DFT results

monoclinic HfO2(001) after fluorination, with 7.6 F atoms/nm² in bridge sites, C atom (in C4F5; bonded to 2 C, and to O of the surface) of reacted hexafluorobutadiene (split into C4F5 (on Hf and O) and F (on Hf)), coverage = 0.95/nm2 / HSE06 ΔSCF on r2SCAN+rVV10 geometries (remark: its lab check passed, but had no case like this; one of several forms of this termination; the surface is metastable, as it has a lower form; other products may be lower) / core-level C 1s binding energy (from the vacuum level of the adsorbate-free surface, calibrated to one measured line) 292.87 eV
NH-terminated TiN(111) (1 ML of NH on the sites of the next N layer), C atom (in C2H6In; bonded to 3 H and In; one of 2 alike) of the adsorbed product of the step N-H* + InMe3 → N-InMe2* + CH4, coverage = 1.08/nm2 / PBEsol ΔSCF on r2SCAN+rVV10 geometries (remark: its lab check passed, but had no case like this; an idealized termination; the product may have lower forms; the hole is probably overscreened in this small cell) / core-level C 1s binding energy (from the Fermi level, calibrated to one measured line) 284.58 eV
bare anatase TiO2(101), C atom (in C9H21O3Ti; bonded to H, O and 2 C; C-O 1.45 Å, C-C 1.51 to 1.52 Å; one of 2 alike) of the adsorbed product of the step Ti(OiPr)4 → Ti(OiPr)3* + OiPr*, coverage 0.86 per nm² / PBEsol ΔSCF on r2SCAN+rVV10 geometries (remark: its lab check passed, but had no case like this; the product may have lower forms) / core-level C 1s binding energy (from the vacuum level of the adsorbate-free surface, calibrated to one measured line) 291.92 eV
clean (-111) face of ZrO2 in the monoclinic phase, C atom (bonded to 4 F) of intact adsorbed CF4, coverage = 0.75/nm2 / HSE06 ΔSCF on r2SCAN+rVV10 geometries (remark: its lab check passed, but had no case like this; less sure, as electrons probably drifted into a level that the hole pulls down) / core-level C 1s binding energy (from the vacuum level of the adsorbate-free surface, calibrated to one measured line) 301.57 eV
bare β-Si3N4(0001), C atom (bonded to 3 H and C; one of 9 alike) of intact adsorbed Ta(NtBu)(NEt2)3, coverage 0.67 per nm² / r2SCAN ΔSCF on r2SCAN+rVV10 geometries (remark: its lab check passed, but had no case like this; the surface is metastable, as it has a lower form) / core-level C 1s binding energy (from the vacuum level of the adsorbate-free surface, calibrated to one measured line) 290.68 eV
clean (110) surface of GaAs, C atom (bonded to 3 C) of intact adsorbed Pt(MeCp)Me3, coverage = 0.74/nm2 / PBEsol ΔSCF on r2SCAN+rVV10 geometries (remark: its lab check passed, but had no case like this; partly dissociated, with a bond stretched by over 18%) / core-level C 1s binding energy (from the vacuum level of the adsorbate-free surface, calibrated to one measured line) 289.30 eV
(101) surface of α-cristobalite SiO2 with a single-silanol density of 4.9 nm⁻², C atom (in C6H18N3Zr; bonded to 2 H, N and C; one of 2 alike) of the adsorbed product of the step O-Zr(NEtMe)3* + NH3 → O-Zr(NH2)(NEtMe)2* + HNEtMe (earlier: Zr(NEtMe)4 binds at O-H and loses NEtMe as HNEtMe), coverage = 0.61/nm2 / HSE06 ΔSCF on r2SCAN+rVV10 geometries (remark: its lab check passed, but had no case like this; the product may have lower forms) / core-level C 1s binding energy (from the vacuum level of the adsorbate-free surface, calibrated to one measured line) 290.73 eV
amorphous InGaZnO4 with 6.9 OH per nm², C atom (in C6H15O3Ti; bonded to H, O and 2 C; one of 2 alike) of the adsorbed product of the step O-Ti(OiPr)3* + H2O → O-Ti(OH)(OiPr)2* + iPrOH (earlier: Ti(OiPr)4 binds at O-H and loses OiPr as iPrOH), coverage 0.86 per nm² / HSE06 ΔSCF on r2SCAN+rVV10 geometries (remark: its lab check passed, but had no case like this; one small patch, and a learned potential made the glass; the surface is metastable, as it has a lower form; the product may have lower forms) / core-level C 1s binding energy (from the vacuum level of the adsorbate-free surface, calibrated to one measured line) 291.48 eV
hydroxylated alpha-phase Al2O3 (0001) with 15.3 × 10¹⁴ bridging OH groups per cm², C atom (in a molecule with no bond to the surface; bonded to 3 H and O) of intact adsorbed Hf(MeCp)2Me(OMe), coverage = 0.73/nm2 / HSE06 ΔSCF on r2SCAN+rVV10 geometries (remark: its lab check passed, but had no case like this) / core-level C 1s binding energy (from the vacuum level of the adsorbate-free surface, calibrated to one measured line) 290.58 eV
Ta2O5 (amorphous, 4.7 surface OH per nm²), C atom (in C7H12NOZr; bonded to 3 H and N; one of 2 alike) of the adsorbed product of the step O-Zr(C5H5)(NMe2)2* + H2O → O-Zr(C5H5)(NMe2)(OH)* + HNMe2 (earlier: ZrCp(NMe2)3 binds at O-H and loses NMe2 as HNMe2), coverage = 0.79/nm2 / r2SCAN ΔSCF on r2SCAN+rVV10 geometries (remark: its lab check passed, but had no case like this; one small patch, and a learned potential made the glass; the surface is metastable, as it has a lower form; the product may have lower forms) / core-level C 1s binding energy (from the vacuum level of the adsorbate-free surface, calibrated to one measured line) 290.47 eV
O-precovered Ru(0001) (0.25 ML, hcp sites, 2×2), C atom (bonded to H, 2 C and Hf; one of 8 alike) of intact adsorbed Hf(MeCp)2Me(OMe), coverage = 0.57/nm2 / PBEsol ΔSCF on r2SCAN+rVV10 geometries (remark: its lab check passed, but had no case like this; at best metastable, as a reacted form is lower) / core-level C 1s binding energy (from the Fermi level, calibrated to one measured line) 284.51 eV
hydroxylated wurtzite ZnO(10-10) with 3.0 on-top OH, 3.0 μ-OH and 3.0 H2O per square nanometre, C atom (in C9H21O3Ti; bonded to H, O and 2 C; one of 3 alike) of the adsorbed product of the step O-H* + Ti(OiPr)4 → O-Ti(OiPr)3* + iPrOH, coverage = 0.75/nm2 / PBEsol ΔSCF on r2SCAN+rVV10 geometries (remark: its lab check passed, but had no case like this; the product may have lower forms) / core-level C 1s binding energy (from the vacuum level of the adsorbate-free surface, calibrated to one measured line) 291.09 eV
p(2×2) asymmetric-dimer reconstruction of clean Si(100), C atom (bonded to 2 H, N and C; one of 4 alike) of intact adsorbed SiH2(NEt2)2, coverage = 0.42/nm2 / r2SCAN ΔSCF on r2SCAN+rVV10 geometries (remark: its lab check passed, but had no case like this; partly dissociated, with a bond stretched by over 18%; at best metastable, as a reacted form is lower) / core-level C 1s binding energy (from the vacuum level of the adsorbate-free surface, calibrated to one measured line) 290.59 eV